DFT results

Fe substituting for V in Ba2VS4 (I4/mmm) (1 in 5) was studied in DFT (r2SCAN), where its lattice parameter a equals 4.683 Å, its lattice parameter c equals 15.82 Å, its ⟨d⟩ from the doped site to its 6 NNs equals 2.435 Å and its relative change in mean atomic volume equals 0.551 %.

Within DFT (r2SCAN), SnGe9Si2 (Cm, No. 8) is found to have a lattice parameter a of 13.37 Å, a b-axis lattice constant of 4.033 Å and a lattice parameter c of 11.43 Å.

Within DFT (r2SCAN), a nickel substitutional on copper (Ni(Cu)) (site 1 of 2) in kesterite BeCu2SnSe4 (1-in-8 replacement) is found to have a lattice parameter a of 5.610 Å, a lattice parameter c of 10.94 Å, a ⟨d⟩ from the doped site to its 4 NNs of 2.392 Å and a relative change in mean atomic volume of -0.253 %.

A bromine substitutional on tellurium (Br(Te)) (2-fold site) in Al5Sb3Te3 (Pm, No. 6) (1-in-9 replacement) was studied in DFT (r2SCAN), where its lattice parameter a equals 4.304 Å, its b-axis lattice constant equals 13.03 Å, its lattice parameter c equals 6.114 Å, its ⟨d⟩ from the doped site to its 2 NNs equals 2.485 Å and its relative change in mean atomic volume equals 0.261 %.